First-principles data

## cubic Al3Sc (space group Pm-3m, no. 221), freestanding 0.61-nm-thick (100)-oriented thin film, 3 atomic layers, both faces Al-terminated, with 6 N atoms/nm² adsorbed in an ordered layer on the top face, 300 K, current along [010]
RPBE on rescaled r²SCAN geometries results
remark: not checked against measurements
ballistic conductance per unit width for a Fermi level shift of -0.2 eV: 4.38 G₀/nm
ballistic conductance per unit width for a Fermi level shift of -0.1 eV: 3.45 G₀/nm
ballistic conductance per unit width for a Fermi level shift of +0.1 eV: 2.77 G₀/nm
ballistic conductance per unit width for a Fermi level shift of +0.2 eV: 3.02 G₀/nm

## reaction WFCl2(g) + e⁻ → WFCl⁻(g) + Cl(g)
PBE0-D3(BJ)//ωB97X-D3(BJ) results
remark: not checked against measurements; a ground state's spin is unsure
thermodynamic threshold (T = 0 K): 2.84 eV

## the reaction cyclo[CCHCHCHCH]* → CHCHCHCHC* on Si-terminated tetragonal MoSi2(112)
rev-vdW-DF2 results
remark: this method missed its lab check; the barrier may be too low, as DFT didn't follow the whole path
forward activation barrier from the adsorbed reactant: 0.82 eV

## bare anatase TiO2(101), etch step Cl2(g) → Cl (on 1 O) + Cl (on 1 Ti) (Cl2 breaking its Cl-Cl bond), 1.16 nm² cell
ωB97M-V//r²SCAN+rVV10 results
remark: not checked against measurements
E(TS) − E(adsorbed state): 1.08 eV
energy of the transition state relative to the isolated reactants: 0.65 eV
backward reaction barrier: 0.68 eV
overall activation barrier (maximum energy increase from any state to a subsequent one): 1.08 eV

## vacuum-separated HfO2 (110) slab containing 8 cation planes and constructed from the non-centrosymmetric orthorhombic structure (space group Pca2_1), polar axis c, with 4 H2O taken up on each face per 36 Å² cell
r²SCAN+rVV10 results
remark: not checked against measurements
mean metal–ligand bond length of surface OH species attached to 3 metal centres: 2.25 angstrom
average Bader charge of surface OH bonded to 3 cations: -0.69 e
mean Bader charge of surface H2O species with no bonded cation neighbors: 0.00 e
average bond length of surface H2O bonded to 1 metal atom: 2.23 angstrom
avg. H2O Bader charge (at the surface, bound to 1 cation): -0.01 e

## a-InGaZnO4 (low density, 5.53 g/cc), O atom (neighbours Zn at 1.98 Å (which has 4 O), In at 2.06 Å (5 O), In at 2.07 Å (5 O), In at 2.48 Å (6 O); 2.63 Å from the defect) at an O vacancy holding one H (charge +1; as H on metal; the missing O was bonded to 3 In and 1 Ga; nearest metals Ga at 1.9 Å, In at 2.2 Å, In at 2.4 Å, In at 2.6 Å and Zn at 3.3 Å)
r2SCAN results
remark: such values missed their lab check; a learned potential made the glass; includes a lasting rearrangement of the glass
¹⁷O quadrupolar coupling constant C_Q: 3.36 MHz
asymmetry parameter of the nuclear quadrupole interaction: 0.33

## In-Ga-Zn oxide (amorphous, 1:1:2 metal atomic ratio), Zn atom (bonded to 4 O; 3.76 Å from the defect) at interstitial H (charge -1; as a hydroxyl; nearest metals Ga at 2.5 Å, In at 2.7 Å, Ga at 2.8 Å, In at 3.0 Å and Zn at 3.1 Å)
LAK on r²SCAN geometries results
remark: such values missed their lab check; a learned potential made the glass; the structure isn't a minimum in HSE06; metals trap two of the electrons, and in HSE06 such forms are almost never as stable as charge +1; includes a lasting rearrangement of the glass
⁶⁷Zn quadrupole coupling C_Q (eQV_zz/h): 17.6 MHz

## the asymmetric 48° grain boundary (0 -1 0)/(3 -2 0) in δ-Ni2Si
PBEsol + Landauer transport results
remark: the same calculation in r2SCAN missed its lab check on pure metals' clean boundaries; may depend on the cell's size; may not be converged
RA: 1.65 fΩ m²
R̄ (incident from (0 -1 0) grain): 51.3 %
R̄ (incident from (3 -2 0) grain): 53.1 %
area-normalised Landauer conductance, G/A: 0.3163 ×10¹⁵ S/m²

## aqueous conversion of [Sc(NH3)(H2O)7]³⁺ (square antiprismatic, singlet) to [Sc(NH3)(H2O)6]³⁺ (capped trigonal prismatic, singlet), balanced by liquid water
PBE0-D3(BJ)/SMD//B3LYP-D4 with no outer waters results
remark: not checked against measurements
standard free energy change ΔG° at 25 °C: -12.6 kJ mol⁻¹

## YAlO3 with the perovskite structure, stress-free, space group Pnma, pseudocubic axes a ≤ b ≤ c
PBEsol results
remark: the same calculation in PBEsol on the r2SCAN+rVV10 structure missed its lab check
a-axis high-frequency permittivity ε∞: 4.08
optical dielectric constant along the b axis: 4.20
high-frequency dielectric constant along c: 4.20

## gaseous Si(NMe2)3(NEtMe), name: tris(dimethylamino)(ethylmethylamino)silane
binary-encounter-Bethe (BEB) theory on Hartree-Fock orbitals with an ωB97M-V threshold results
remark: not checked against measurements
electron-impact total ionization cross section (TICS) at 50 eV: 33.5 Å²
electron-impact total ionization cross section (TICS) at 70 eV: 35.9 Å²
electron-impact total ionization cross section (TICS) at 100 eV: 35.2 Å²
electron-impact total ionization cross section (TICS) at 200 eV: 28.1 Å²
electron-impact total ionization cross section (TICS) at 500 eV: 16.5 Å²
electron-impact total ionization cross section (TICS) at 1000 eV: 10.0 Å²

## orthorhombic HfSi2 (space group Cmcm, no. 63), native hafnium interstitial
r2SCAN results
remark: not checked against measurements; its lowest form is Hf on Si's site plus Si interstitial; a lower path may exist
migration volume ΔVm along [010]: 15.3 Å³
Vineyard attempt frequency along b: 47 THz
magnitude of the imaginary frequency at the saddle point along b: 2.3 THz

## Ti-doped t-Hf0.5Zr0.5O2 (P42/nmc, 6.25% Ti on cation sites), clamped to the polar phase's (111) plane at +2% biaxial strain, in its own lowest orientation, one quasi-random Hf15Zr15Ti2O64 cell
r²SCAN+rVV10 results
remark: the tetragonal cell is distorted, and is tetragonal only on average
effective coordination number of oxygen: 3.1
d_mean(O), bond length: 2.114 angstrom

## hexagonal Pt2Si3 (space group P6_3/mmc, no. 194)
rev-vdW-DF2 results
remark: has imaginary modes
atomic volume: 16.2 A^3/atom

## gas-phase dissociative ionization e⁻ + Ga(allyl)2 → Ga(allyl)⁺ + allyl + 2 e⁻
PBE0-D3(BJ)//ωB97X-D3(BJ) results
remark: not checked against measurements
thermodynamic threshold (T = 0 K): 7.82 eV

## methylated amorphous SiO2 (a model of SiOCH), with 2.8 Si-CH3 and 1.4 OH per nm², reaction tBuCOOH → C5H10O2(CH3)* (in which the surface's Si-C bond parts, with what it took from the surface in brackets; tBuCOOH = pivalic acid), 1.45 nm² cell
ωB97M-V//r²SCAN+rVV10 results
remark: not checked against measurements; one patch of a glass that a learned potential made; the slab may have a lower form
reaction energy from the separated reactants to the adsorbed products: -0.96 eV